- LuInCl₆ (C2): rev-vdW-DF2 ΔE relative to the C2/c configuration 7.445 meV/atom
- Al2TaC2 (C2/m), C2/m order: SCAN (remark: doubtful: it includes the strain energy of another functional's geometry) ΔE relative to the C2/c configuration 3.884 meV/atom
- NiPd3Au3Al (Ama2): SG4 (remark: doubtful: it includes the strain energy of another functional's geometry) ΔE relative to the C2/c configuration -14.44 meV/atom
- Pb₃SSe₂ (C2/m), C2/m atomic arrangement: r²SCAN ΔE relative to the C2/c configuration -1.164 meV/atom